DFT results

Formula & Symmetry & Method & Average volume per atom [Å³ per atom] \\
\hline
CuMnSeS & R3m & DFT (r2SCAN) & 21 \\
Ni₅CuGa₃ & P6₃/mcm & DFT (r2SCAN) & 12 \\
La₈GeSe₇ & Fm3̄m & r²SCAN+rVV10 & 28 \\
La₂Rh₄Sn₃Sb & P4̄m2 & DFT (r2SCAN) & 22 \\